Calculated properties

## SiH$_2$I adsorbed on Si-terminated NiSi$_2$(111) precovered with 7.8 Cl per nm², slab cell with a surface area of 1.15 nm²
rev-vdW-DF2 results
remark: the surface itself rearranges
net Bader charge of the adsorbate: 0.15 e
change in work function due to adsorption: -0.06 eV
harmonic ν$_{max}$ of the adsorbate: 2227 cm^-1